| Compound | System | Functional | Remark | Segregation energy to the free surface, referenced to a substitutional solute in bulk Ir, without solute migration to another surface site after cleavage (negative favours segregation) [eV] |
|---|---|---|---|---|
| P segregant at the Σ11 (113)[1-10] STGB in fcc Ir | A = 0.86 nm² per solute | r2SCAN | not checked against measurements | -2.97 |